Computed values

aqueous half-reaction [WOF$_3$(H$_2$O)$_2$] + e⁻ ⇌ [WF$_3$(OH)$_2$(H$_2$O)]⁻
functional: PBE0-D3(BJ)/SMD//B3LYP-D4 with 12 explicit outer waters
remark: the method's mean absolute error on like measurements is 0.19 V; a species may have a lower form
standard electrode potential vs SHE: -0.80 V

aqueous half-reaction [WO$_2$F$_4$]²⁻ + H⁺ + e⁻ ⇌ [WOF$_4$(OH)]²⁻
functional: r²SCAN-D4/SMD//B3LYP-D4 with 12 explicit outer waters
remark: the method's mean absolute error on like measurements is 0.30 V
standard electrode potential vs SHE: -0.70 V

the aqueous half-reaction [Cu(C6H8N3O2)(H2O)4]⁺ + e⁻ ⇌ [Cu(C6H8N3O2)(H2O)] + 3 H2O, ligand, in any protonation state: L-histidinate
functional: PBE0-D3(BJ)/SMD//B3LYP-D4 with 12 explicit outer waters
remark: the method's mean absolute error on like measurements is 0.19 V
standard electrode potential vs SHE: 0.02 V

reduction half-reaction [GeCl$_2$(OH)$_2$(H$_2$O)] + 2 H⁺ + 2 e⁻ ⇌ [GeCl$_2$(H$_2$O)] + 2 H$_2$O in aqueous solution
functional: ωB97M-V/C-PCM//B3LYP-D4 with no outer waters
remark: the same calculation in ωB97M-V/SMD missed its lab check
standard electrode potential vs SHE: -0.01 V

half-cell reaction [Cu(C$_6$H$_5$O)(H$_2$O)$_5$]⁺(aq) + e⁻ ⇌ [Cu(C$_6$H$_5$O)(H$_2$O)$_2$](aq) + 3 H$_2$O in water, ligand, in any protonation state: phenolate
functional: PBE0-D3(BJ)/SMD//B3LYP-D4 with 12 explicit outer waters
remark: the method's mean absolute error on like measurements is 0.19 V
standard electrode potential vs SHE: 0.27 V

monoanion/dianion couple of [VF$_5$(OH)] in water
functional: r²SCAN-D4/SMD//B3LYP-D4 with no outer waters and a literature proton hydration energy
remark: the same calculation in ωB97M-V/SMD missed its lab check; the method's mean absolute error on like measurements is 0.26 V
standard electrode potential vs SHE: 0.59 V

half-cell reaction [TiOF(H$_2$O)$_4$]⁺ + H⁺ + e⁻ → [TiF(OH)(H$_2$O)$_4$]⁺ in water
functional: PBE0-D3(BJ)/SMD//B3LYP-D4 with no outer waters
remark: the same calculation in ωB97M-V/SMD missed its lab check; the method's mean absolute error on like measurements is 0.38 V
standard electrode potential vs SHE: 0.02 V

aqueous half-reaction [GeCl(OH)3] + 2 e⁻ ⇌ [GeOCl(OH)]²⁻ + H2O
functional: PBE0-D3(BJ)/SMD//B3LYP-D4 with 12 explicit outer waters
remark: the method's mean absolute error on like measurements is 0.19 V
standard electrode potential vs SHE: -0.68 V

electrode reaction [GeCl$_3$(OH)$_2$]⁻ + 2 H⁺ + 2 e⁻ = [GeCl$_3$]⁻ + 2 H$_2$O in water
functional: ωB97M-V/SMD//B3LYP-D4 with 12 explicit outer waters plus a DLPNO-CCSD(T) correction found without them
remark: the method's mean absolute error on like measurements is 0.08 V
standard electrode potential vs SHE: 0.09 V

the aqueous half-reaction [MoOF(OH)3(H2O)]⁻ + e⁻ ⇌ [MoF(OH)5]²⁻
functional: PBE0-D3(BJ)/SMD//B3LYP-D4 with no outer waters and a literature proton hydration energy
remark: the same calculation in ωB97M-V/SMD missed its lab check; the method's mean absolute error on like measurements is 0.38 V
standard electrode potential vs SHE: -1.43 V

the aqueous half-reaction [MoOCl2(OH)3]²⁻ + H⁺ + e⁻ ⇌ [MoCl2(OH)4]²⁻
functional: ωB97M-V/SMD//B3LYP-D4 with no outer waters
remark: this method missed its lab check; the method's mean absolute error on like measurements is 0.49 V
standard electrode potential vs SHE: 0.01 V

aqueous half-reaction [WO$_2$F$_2$(OH)$_2$]²⁻ + H⁺ + e⁻ ⇌ [WOF$_2$(OH)$_3$]²⁻
functional: ωB97M-V/C-PCM//B3LYP-D4 with no outer waters
remark: the same calculation in ωB97M-V/SMD missed its lab check
standard electrode potential vs SHE: -0.53 V

reduction [WOF$_2$(OH)$_2$]⁻ + H$_2$O + H⁺ + e⁻ = [WF$_2$(OH)$_3$(H$_2$O)]⁻ in aqueous solution
functional: r²SCAN-D4/SMD//B3LYP-D4 with 12 explicit outer waters
remark: the method's mean absolute error on like measurements is 0.30 V
standard electrode potential vs SHE: -1.14 V

electrode reaction [GeCl(OH)$_4$]⁻ + 2 H⁺ + 2 e⁻ = [GeCl(OH)$_2$]⁻ + 2 H$_2$O in water
functional: LC-ωPBE-D3(BJ)/SMD//B3LYP-D4 with no outer waters
remark: the same calculation in ωB97M-V/SMD missed its lab check; the method's mean absolute error on like measurements is 0.44 V
standard electrode potential vs SHE: -0.21 V

[NiF(H$_2$O)$_5$]²⁺ + e⁻ ⇌ [NiF(H$_2$O)$_5$]⁺ couple (aq)
functional: LC-ωPBE-D3(BJ)/SMD//B3LYP-D4 with no outer waters and a literature proton hydration energy
remark: the same calculation in ωB97M-V/SMD missed its lab check; the method's mean absolute error on like measurements is 0.44 V
standard electrode potential vs SHE: 2.96 V

aqueous half-reaction [WO$_2$F$_3$(OH)]²⁻ + H⁺ + e⁻ ⇌ [WOF$_3$(OH)$_2$]²⁻
functional: ωB97M-V/SMD//B3LYP-D4 with no outer waters
remark: this method missed its lab check; the method's mean absolute error on like measurements is 0.49 V
standard electrode potential vs SHE: -0.47 V

monoanion/dianion couple of [TiF$_3$(OH)$_2$] in water
functional: PBE0-D3(BJ)/SMD//B3LYP-D4 with 12 explicit outer waters
remark: the method's mean absolute error on like measurements is 0.19 V
standard electrode potential vs SHE: -0.87 V

the aqueous half-reaction [WO2F(OH)2(H2O)]⁻ + e⁻ ⇌ [WOF(OH)4]²⁻
functional: ωB97M-V/C-PCM//B3LYP-D4 with no outer waters and a literature proton hydration energy
remark: the same calculation in ωB97M-V/SMD missed its lab check
standard electrode potential vs SHE: -1.35 V

half-reaction [WO$_2$F$_2$(H$_2$O)$_2$](aq) + H⁺(aq) + e⁻ ⇌ [WOF$_2$(OH)(H$_2$O)$_2$](aq)
functional: ωB97M-V/C-PCM//B3LYP-D4 with no outer waters
remark: the same calculation in ωB97M-V/SMD missed its lab check
standard electrode potential vs SHE: -0.46 V

reduction [PtCl2(OH)4]²⁻ + 2 H⁺ + 2 e⁻ = [PtCl2(OH)2]²⁻ + 2 H2O in aqueous solution
functional: DLPNO-CCSD(T)/CBS//B3LYP-D4 plus ωB97M-V/SMD solvation with no outer waters
remark: the same calculation in ωB97M-V/SMD missed its lab check; the method's mean absolute error on like measurements is 0.29 V
standard electrode potential vs SHE: 1.03 V

the aqueous half-reaction [VO3F]²⁻ + H2O + H⁺ + e⁻ ⇌ [VOF(OH)3]²⁻
functional: r²SCAN-D4/SMD//B3LYP-D4 with no outer waters
remark: the same calculation in ωB97M-V/SMD missed its lab check; the method's mean absolute error on like measurements is 0.26 V
standard electrode potential vs SHE: -0.17 V

the aqueous half-reaction [SbOF4(OH)]²⁻ + 2 H⁺ + 2 e⁻ ⇌ [SbF4(OH)]²⁻ + H2O
functional: PBE0-D3(BJ)/SMD//B3LYP-D4 with 12 explicit outer waters
remark: the method's mean absolute error on like measurements is 0.19 V
standard electrode potential vs SHE: 0.67 V